- amorphous Si3N4 surface with 4.3 NH2 nm⁻² and 4.3 NH nm⁻², reaction Ru(dmbd)(CO)3 → RuC9H10O3(NH2)* (in which the surface's Si-N bond parts, with what it took from the surface in brackets; Ru(dmbd)(CO)3 = tricarbonyl(2,3-dimethylbutadiene)ruthenium) at a full inhibitor layer of acetylacetone (enol) (bound by Hacac + NH2* → C5H7O2* + NH3; 3.4 per nm²), 10 Pa gas pressure, 1.16 nm² cell: transition-state theory on optB88-vdW//r2SCAN+rVV10 (remark: not checked against measurements; from a constrained structure, not a true saddle; its edge-sharing tetrahedra may be unusually reactive; one patch of a glass that a learned potential made; other bonds change too; the slab has a lower form; with estimated vibrations) log10 of the rate constant of the reaction from the adsorbed state in s⁻¹ (250 °C) -28.6